Simulation summary

SiO₂/Si₀.₇₅Ge₀.₂₅(001) system with the in-plane lattice parameter fixed to that of Si, O atom (bonded to 2 Si at 1.65 to 1.66 Å with an angle of 148°; 3.7 Å from the defect's centre; 0.2 Å into the Si0.75Ge0.25 from the interface) at interstitial H (charge -1; 3.4 Å into the Si0.75Ge0.25 from the interface) in a stack; HSE06 ΔSCF (remark: atoms' shifts narrowly missed their lab check; one small model of the interface; the alloy is an ordered stand-in); O 1s core-level shift relative to the same atom in the defect-free structure: -0.36 eV
a-Al₂O₃/(2̄01) β-Ga₂O₃ heterostructure, O atom (bonded to 3 Al at 1.78 to 1.99 Å; 1.0 Å into the amorphous Al2O3 from the interface) in a stack; r²SCAN ΔSCF on HSE06 geometries (remark: atoms' shifts narrowly missed their lab check; one small model of the interface; the glass has partly ordered; includes this model's interface dipole); O 1s core-level shift (CLS) referenced to the mean binding energy within the β-phase Ga₂O₃: 0.30 eV
orthorhombic Hf0.5Zr0.5O2(100) on amorphous SiO2, O atom (bonded to 1 Si at 1.63 Å, 1 Hf at 2.17 Å and 1 Zr at 2.18 Å; 0.1 Å into the amorphous SiO2 from the interface) in a stack; PBEsol ΔSCF on HSE06 geometries (remark: atoms' shifts narrowly missed their lab check; one small model of the interface; the alloy is an ordered stand-in; includes this model's interface dipole); O 1s core-level shift (CLS) from the average BE inside the orthorhombic Hf₀.₅Zr₀.₅O₂ layer: 0.42 eV; initial-state part of the O 1s shift (relative to the mean line inside the orthorhombic Hf0.5Zr0.5O2): -0.27 eV; final-state (screening) part of the O 1s shift (relative to the mean line inside the orthorhombic Hf0.5Zr0.5O2): 0.69 eV
HfO2 on Si(001), O atom (bonded to 2 Si at 1.62 to 1.70 Å with an angle of 165°; 1.7 Å from the defect's centre; 0.1 Å into the Si from the interface) at a Si dangling bond (backed by two Si and one O) (charge -1; 0.3 Å into the Si from the interface) in a stack; PBEsol ΔSCF on HSE06 geometries (remark: atoms' shifts narrowly missed their lab check; one small model of the interface); O 1s core-level shift relative to the same atom in the defect-free structure: -0.77 eV; ΔEB^initial(O 1s) vs. the same atom without the defect: -0.53 eV; core-hole screening contribution to the O 1s shift with respect to the same atom in the absence of the defect: -0.24 eV
amorphous InGaZnO4 of low density (4.75 g/cm³), O atom (of a hydroxyl; neighbours In at 2.18 Å (which has 5 O), In at 2.26 Å (5 O), In at 2.28 Å (5 O); H at 0.999 Å; 1.0 Å from the defect) at interstitial H (charge +1; as a hydroxyl; nearest metals In at 2.5 Å, In at 2.5 Å, Zn at 2.6 Å, In at 2.7 Å and In at 2.7 Å); HSE06 ΔSCF on r²SCAN geometries (remark: a learned potential made the glass; without the cell's charged background, about 0.2 eV higher per unit of positive charge); EB(O 1s) − ⟨EB(O 1s, defect-free film)⟩: 1.74 eV
(0001) face of wurtzite-structure ZnO after hydroxylation, carrying 5.6 OH bridges per nm², O atom (in C2H5O3Zn; bonded to C and O) of the adsorbed product of the step O-ZnEt* + O3 → O-Zn(OOOEt)* (earlier: ZnEt2 binds at O-H and loses Et as C2H6), coverage 0.92 per nm²; r²SCAN ΔSCF on r²SCAN+rVV10 geometries (remark: not checked against measurements; the slab has an unscreened polarization field; the product may have lower forms; less sure, as electrons probably drifted into a level that the hole pulls down); O 1s binding energy shift relative to O bonded to O in gas-phase O₃: -5.38 eV; final-state relaxation contribution to the O 1s chemical shift referenced to O bonded to O in the free O₃ molecule: -2.27 eV
clean RuAl(110), O atom (in C8H10O2Ru; bonded to C, and to Ru of the surface; one of 2 alike) of reacted tricarbonyl(2,3-dimethylbutadiene)ruthenium (split into C8H10O2Ru (on Al and Ru) and CO (on Ru)), coverage 1.00 per nm²; PBEsol ΔSCF on r²SCAN+rVV10 geometries (remark: not checked against measurements; other products may be lower); ΔBE(O 1s) vs. O bonded to C in Ru(dmbd)(CO)₃(g) (adsorbate-free surface work function added): -3.49 eV
a-InGaO (In:Ga = 1:2), O atom (of those within 4 Å) whose 1s level changes most at interstitial H (charge -1); r²SCAN ΔSCF (remark: not checked against measurements; a learned potential made the glass; without the cell's charged background, about 0.2 eV higher per unit of positive charge; some sites include a lasting rearrangement of the glass; most sites probably have a lower form); O 1s core-level shift (CLS) averaged over 8 sites and referenced to the mean O binding energy in the defect-free film: -0.43 eV; shift in O 1s core-electron binding energy (ΔCEBE) from the O average of the film without defects, minimum of 8 sites: -1.30 eV; O 1s chemical shift with respect to the average O 1s binding energy in the defect-free film, highest of 8 sites: 0.50 eV
amorphous oxide with a metal composition of In:Ga:Zn = 2:1:2, O atom (neighbours Ga at 1.80 Å (which has 4 O), Ga at 1.89 Å (3 O), Zn at 1.95 Å (5 O); 3.0 Å from the defect) at an O vacancy holding one H (charge -1; as H on metal; the missing O was bonded to 1 In, 1 Ga and 2 Zn; nearest metals Ga at 1.5 Å, In at 1.9 Å, Zn at 2.2 Å, In at 3.0 Å and In at 3.6 Å); HSE06 ΔSCF on r²SCAN geometries (remark: not checked against measurements; a learned potential made the glass; metals trap two of the electrons, and in HSE06 such forms are almost never as stable as charge +1; without the cell's charged background, about 0.2 eV higher per unit of positive charge); EB(O 1s) − ⟨EB(O 1s, defect-free film)⟩: -0.12 eV
(2×2)-O_fcc/Ir(111) at θ_O = 0.25, O atom (in C2F3O2; bonded to C, and to Ir of the surface; one of 2 alike) of reacted CF3COOH (split into C2F3O2 (on Ir) and H (on O)), coverage 0.98 per nm²; r²SCAN ΔSCF on r²SCAN+rVV10 geometries (remark: not checked against measurements; other products may be lower); O 1s XPS chemical shift referenced to O bonded to C in the free CF₃COOH molecule after addition of the adsorbate-free surface's work function: -1.95 eV; ΔBE_initial(O 1s) vs. O bonded to C in CF₃COOH(g), with Φ of the adsorbate-free surface added: 1.46 eV; electronic relaxation part of the work-function-corrected oxygen 1s XPS shift vs. O attached to C in CF₃COOH vapour (Φ of the adsorbate-free surface added): -3.41 eV
a-InZnO (In:Zn = 1:5), O atom (neighbours Zn at 1.93 Å (which has 5 O), Zn at 1.94 Å (3 O), Zn at 2.03 Å (5 O), In at 2.17 Å (6 O); 3.0 Å from the defect) at an O vacancy holding one H (charge -1; as H on metal; the missing O was bonded to 4 Zn; nearest metals Zn at 1.8 Å, Zn at 1.9 Å, Zn at 2.4 Å, Zn at 2.6 Å and Zn at 3.2 Å); LAK ΔSCF on r²SCAN geometries (remark: not checked against measurements; a learned potential made the glass; it may ionize in a larger cell; metals trap two of the electrons, and in HSE06 such forms are almost never as stable as charge +1; without the cell's charged background, about 0.2 eV higher per unit of positive charge); EB(O 1s) − ⟨EB(O 1s, defect-free film)⟩: -0.53 eV
OH/H-terminated Si(100)-(2×1) (one of each per dimer, all OH on the same side of the dimer row), O atom (in CH4O2S, which has no bond to the surface; bonded to S) of reacted MeSO3H (split into CH4O2S (with no bond to the surface) and O (on Si)), coverage 0.85 per nm²; HSE06 ΔSCF on r²SCAN+rVV10 geometries (remark: not checked against measurements; other products may be lower); O 1s XPS chemical shift from O bound to S in gas-phase methanesulfonic acid (MSA): -3.16 eV